At the LAK on r2SCAN geometries level, an O atom (neighbours Ga at 1.89 Å (which has 4 O), Ga at 1.91 Å (4 O), Zn at 1.95 Å (4 O); 2.12 Å from the defect) at an O vacancy (charge +2; the missing O was bonded to 2 In and 1 Ga; nearest metals Ga at 2.0 Å, In at 2.4 Å, Zn at 2.8 Å, Ga at 2.8 Å and In at 2.8 Å) in low-density non-crystalline InGaZnO4 (mass density 4.75 g/cm³) (remark: such values missed their lab check; a learned potential made the glass; includes a lasting rearrangement of the glass) shows a nuclear quadrupole coupling constant C_Q of ¹⁷O of -5.44 MHz and an electric-field-gradient (EFG) asymmetry η of 0.79.